{"compound": "Sn2InN", "space_group": "P63/mmc", "method": "PET-OMAD-S (machine-learned potential)", "bulk modulus [GPa]": 58}
{"compound": "In5PAs4", "space_group": "Cm", "method": "HSEsol", "theoretical band gap [eV]": 0.44}
{"compound": "Al2Ti", "space_group": "I4/mmm", "method": "PBEsol", "density of states within about 0.2 eV of the Fermi level [states/eV per atom]": 0.513, "mean Fermi velocity [10⁵ m/s]": 4.469, "Drude plasma energy (mean over directions) [eV]": 4.693, "Drude plasma energy (in the basal plane) [eV]": 4.856, "Drude plasma energy (along c) [eV]": 4.349, "resistivity times mean free path, ρλ (mean over directions) [10⁻¹⁶ Ω m²]": 12.77}
{"compound": "Cd2HgZn2S5", "space_group": "Cm", "system": "+1% uniaxial strain along [010]", "method": "PBE", "theoretical smallest direct gap [eV]": 0.921}
{"compound": "ordered Ba0.5Sr0.5Ti0.5Zr0.5O3", "space_group": "F-43m", "system": "-2.4% biaxial (001) strain at constant perpendicular cell length", "method": "optB88-vdW", "theoretical band gap [eV]": 2.49}
{"compound": "Cu2YPS2", "space_group": "I4/mmm", "method": "PBEsol", "lattice constant a [Å]": 3.837, "lattice constant c [Å]": 16.19, "density [g/cm³]": 4.335, "mean distance to the nearest neighbour [Å]": 2.443}
{"compound": "Mg2PI", "space_group": "P3m1", "method": "LDA", "hole mass (harmonic mean over directions) [m_e]": 0.386}
{"compound": "AuAg2Bi2", "space_group": "Cmce", "system": "at 1 GPa", "method": "r2SCAN", "longest distance from Ag to its first shell of neighbours [Å]": 3.010, "change in volume [%]": -1.392}